First-principles data

Compound & System & Theory & Remark & Force pulling the Cu atom back toward the surface at 14.01 fs [eV/Å] & Force pulling the Cu atom back toward the surface at 25.89 fs [eV/Å] & Force pulling the Cu atom back toward the surface at 41.42 fs [eV/Å] & Force pulling the Cu atom back toward the surface at 58.59 fs [eV/Å] & Force pulling the Cu atom back toward the surface at 74.61 fs [eV/Å] & Force pulling the Cu atom back toward the surface at 97.49 fs [eV/Å] \\
\hline
clean Cu(111) surface after addition of 6.1 F/nm² & recoil ejection of Cu from the surface, 0 K, 0.66 nm² cell, one trajectory: Cu kicked outward along the normal with 5.739 eV, 9 Cu-Cu and 1 Cu-F bonds to the surface, 1.44 Å below the topmost atom & r2SCAN molecular dynamics & may be off, as the trajectory didn't conserve energy well & 2.07 & 1.66 & 1.17 & 1.37 & 1.42 & 0.84 \\